Formula; Space group; Case; Theory; Formation energy from the elements [eV atom⁻¹]; experiment
Mg3Hf2Ta2S8; No. 1; -; r²SCAN; -1.5; -
hexagonal La2O3; No. 164; no spin; PBE; -3.4; La2O3 (A-type hexagonal, P-3m1): formation enthalpy = -1793.7 kJ/mol